Simulation summary

We ran GGA-PBEsol on Cd4OS3 in Pmn21 and found that its mean atomic volume is 22.4 Å³/atom.
We ran r²SCAN on MgCu$_2$SiS$_4$ in I$\bar{4}$2m, #121 and found that its conduction-band effective mass is 0.28 m₀.
We ran r²SCAN on the (110) face of MgCo$_3$Al$_2$ in P4/mmm, #123 (4.0 Å film) and found that its DOS within ~0.2 eV of E$_F$ is 0.668 states/eV per atom, its degree of spin polarisation around E$_F$ is -52.57 % and its maximum atom-resolved spin moment is 1.696 Bohr magnetons.
We ran r²SCAN on Sn substituting for Bi in Mg2InBi in P4/mmm (1 in 8) and found that its DOS within ~0.4 eV of E$_F$ is 0.352 states/eV per atom.
We ran GGA-PBEsol on HfZr4Ag in P4/mmm (remark: without LO-TO splitting) and found that its ω$_{max}$(Γ) is 185 1/cm.
When the (100) face of Pd$_8$Te in I4/mmm, #139 (8.3 Å film) is calculated with r²SCAN, the mean distance to the closest neighbouring atom is 2.689 angstrom, the extent of the slab's atomic coordinates along the surface normal is 6.810 angstrom and the shortest interatomic contact is 2.674 angstrom.
We ran HSE on an In dopant on an Ag site ($\mathrm{In_{Ag}}$) (6-fold site) in Ca$_3$Ag$_8$ in Im$\bar{3}$m, #229 (1 in 32) and found that its substitution energy is -0.45 eV.
We ran HSE on Mg$_6$FeO$_8$ in Fm$\bar{3}$m, #225 and found that its maximum atom-resolved spin moment is 1.941 Bohr magnetons.
We ran GGA-PBEsol on a neutral Co vacancy ($\mathrm{V_{Co}}$) (next to 10 Co and 2 Ti) in TiCo$_8$ in I4/mmm, #139 (27-atom cell, Ti-rich) (remark: doubtful) and found that its defect formation enthalpy ΔH$_f$ is 1.80 eV.
When SrCaNiZn in R3m is calculated with AM05, the formation energy is -0.05 eV/atom.
We ran r²SCAN on the (110) face of TiVCrMn in P4mm, #99 (8.2 Å film) (remark: doubtful: the cells may be in different spin or electronic states, so their differences needn't come from the stated change) and found that its DOS within ~0.2 eV of E$_F$ is 1.314 states/eV per atom.
We ran r2SCAN+SOC on Ti substituting for Nb (site 1 of 2) in Hf2Nb3C5 in C2/m (1 in 9) and found that its DOS within ~0.4 eV of E$_F$ is 0.274 states/eV per atom.
When a neutral C antisite on the N site ($\mathrm{C_{N}}$) in HgC$_4$N$_2$H$_4$Br$_2$ in C2/m, #12 (26-atom cell) is calculated with rVV10, the theoretical largest energy gap near the Fermi level is 1.507 eV and the theoretical energy gap between occupied and unoccupied states is 0.123 eV.
When Ba2ZnO3 in C2/c is calculated with r²SCAN, the formation energy is -2.50 eV/atom.
We ran r²SCAN on Ga substituting for Al (site 1 of 2) in Nb12MoAl3 in Pmmm (1 in 6) and found that its substitution energy is -0.07 eV.
When a nanosheet of WMoS$_4$ is calculated with r²SCAN, the CBM depth below vacuum is 4.25 eV.
When a Sb dopant on a Te site ($\mathrm{Sb_{Te}}$) (next to 4 Zn) in HgZn$_2$S$_2$Te in P3m1, #156 (1 in 8) is calculated with mBEEF (remark: doubtful), the total magnetization of the cell is 0.333 Bohr magnetons and the maximum atom-resolved spin moment is 0.075 Bohr magnetons.
When the (11$\bar{2}$0) face of Na$_5$HCl$_4$ in R$\bar{3}$m, #166 (3.9 Å film) is calculated with HSE, the theoretical smallest valence-to-conduction band gap at the same k-point is 4.332 eV.
We ran HSE on the (110) face of Ti$_3$Ru$_2$Cu in P4/mmm, #123 (8.6 Å film) and found that its DOS within ~0.2 eV of E$_F$ is 0.510 states/eV per atom.
We ran r2SCAN+SOC on V$_2$Ir$_3$Zn in P4/mmm, #123 and found that its DOS within ~0.4 eV of E$_F$ is 0.831 states/eV per atom.
We ran GGA-PBEsol on a neutral In vacancy (next to 2 N) in In4NAs3 in P-4m2 (32-atom cell) (remark: doubtful: the moment doesn't fit the electron count, so bands are partly filled on this k-mesh) and found that its theoretical energy gap between occupied and unoccupied states is 0.000 eV.
We ran GGA-PBEsol on an Ir dopant on a Pt site ($\mathrm{Ir_{Pt}}$) (site 3 of 3) in Mn$_2$Co$_3$Pt$_4$Ni$_3$ in P2/m, #10 (1 in 16) and found that its length of lattice vector a is 5.251 angstrom, its unit-cell parameter b is 2.658 angstrom, its length of lattice vector c is 10.96 angstrom, its average nearest-neighbor distance at the 12-coordinate dopant site is 2.588 angstrom and its change in average atomic volume is -0.398 %.
When Mg3Pd2Au4Zn3 in Imm2 is calculated with SevenNet-0 (machine-learned potential) (remark: doubtful: it relaxed to a cell whose proportions differ from the given one's by over 8%), the polycrystalline shear modulus in the Voigt-Reuss-Hill approximation is 10.54 GPa, the Hill-averaged Young's modulus is 30.56 GPa, the highest Γ-point phonon frequency of the simulation cell is 235.8 1/cm, the Poisson's ratio (Hill) is 0.450, the aggregate compressional wave velocity V$_P$ is 3.280 km s⁻¹ and the polycrystalline transverse sound velocity is 0.992 km s⁻¹.
When a Sb dopant on a Se site ($\mathrm{Sb_{Se}}$) in TiPt$_2$S$_5$Se in P3m1, #156 (1 in 4) is calculated with rVV10, the DOS within ~0.4 eV of E$_F$ is 0.233 states/eV per atom.